We ran r²SCAN+rVV10 on Fm-3m HoTe(100) on R-3m BaTiF6(11-20) and found that its shortest interatomic distance across the interface is 2.16 Å and its interface dipole Δ is -1.33 eV. When HfSeS/MoSeS bilayer is calculated with r²SCAN+rVV10 with HSE06 band edges (remark: this method failed a lab check: barrier for holes), the hole barrier from MoSeS into HfSeS is -0.161 eV. When a film of cubic YNiSb (110) on rhombohedral LaAlO3 (10-14) is calculated with r²SCAN+rVV10 with HSE06 band edges, the hole barrier from YNiSb into LaAlO3 is 4.28 eV and the electron barrier from LaAlO3 into YNiSb is -0.566 eV. We ran r²SCAN+rVV10 on cubic Pd (111) deposited on hexagonal CdSe (10-10) (remark: this method failed a lab check: work of separation) and found that its work of separation is 1.62 J m⁻². We ran DFT (r2SCAN) on SrPd2Si2 (I4/mmm) and found that its enthalpy of formation is -0.76 eV per atom. Measurements on Fe on ZrO2 find a work of adhesion of 1.37 J/m² (liquid metal, in Ar + H2, sessile drop contact angle). When the interface between Fe (110) and ZrO2 (−111) (baddeleyite type) is calculated with r²SCAN+rVV10 (remark: this method failed a lab check: a work of adhesion's change between two substrates), the work of separation is 1.67 J m⁻², the metal–substrate work of adhesion Wa (not exceeding 2σ_metal) is 1.67 J m⁻² and the θc is 114 degrees. We ran r²SCAN+rVV10 with HSE06 band edges on P63mc GaN(11-20) on Pm-3m K3OI(100) and found that its hole barrier from GaN into K3OI is 0.626 eV and its electron barrier from K3OI into GaN is 1.47 eV. We ran r²SCAN+rVV10 on cubic MgSe (100) deposited on tetragonal MgAs4 (100), coincidence cell 2 and found that its work of separation is 0.330 J m⁻², its shortest interatomic distance across the interface is 2.71 Å and its interface dipole Δ is 0.0617 eV. We ran r²SCAN+rVV10 on hexagonal Ti (0001) deposited on cubic InAs (110), coincidence cell 2 and found that its shortest interatomic distance across the interface is 2.46 Å and its interface dipole Δ is 0.657 eV. When HfTl on amorphous Al2O3 is calculated with r²SCAN with HSE06 band edges (remark: a learned potential made the glass; doubtful), the p-type Schottky barrier is 4.46 eV. When a film of hexagonal Si3N4 (10-10) on tetragonal BaSrTi2O6 (100) [perovskite (110)] is calculated with r²SCAN+rVV10 with HSE06 band edges, the hole barrier from Si3N4 into BaSrTi2O6 is 1.29 eV and the electron barrier from BaSrTi2O6 into Si3N4 is 3.78 eV. We ran r²SCAN+rVV10 on cubic Ta (100) deposited on orthorhombic CaSO4 (010) (remark: this method failed a lab check: work of separation) and found that its work of separation is 0.502 J m⁻². When the interface of SiGe (Ge content 28.125%) with SiGe (Ge content 84.375%) on Ge(001) is calculated with HSE06 + spin-orbit coupling, the electron barrier from Si0.71875Ge0.28125 into Si0.15625Ge0.84375 is 0.575 eV, the hole barrier from Si0.71875Ge0.28125 into Si0.15625Ge0.84375 is -0.287 eV, the calculated bandgap of Si0.71875Ge0.28125 is 0.556 eV and the calculated bandgap of Si0.15625Ge0.84375 is 0.844 eV. When P21/c Pb2O3(10-1) on P21/c SrBiO3(010) is calculated with r²SCAN+rVV10 with HSE06 band edges, the hole barrier from Pb2O3 into SrBiO3 is -0.920 eV and the electron barrier from SrBiO3 into Pb2O3 is -0.0224 eV. When a film of cubic SrS (100) on cubic InP (110), coincidence cell 2 is calculated with r²SCAN+rVV10 with HSE06 band edges, the hole barrier from SrS into InP is -0.472 eV and the electron barrier from InP into SrS is 1.56 eV. We ran HSE06 + spin-orbit coupling on the interface of InGaAs (In content 12.5%) with Al0.6875Ga0.3125As0.75Sb0.25 on GaAs(001) and found that its electron barrier from In0.125Ga0.875As into Al0.6875Ga0.3125As0.75Sb0.25 is 0.348 eV, its hole barrier from In0.125Ga0.875As into Al0.6875Ga0.3125As0.75Sb0.25 is -0.00973 eV, its calculated bandgap of In0.125Ga0.875As is 1.09 eV and its calculated bandgap of Al0.6875Ga0.3125As0.75Sb0.25 is 1.43 eV.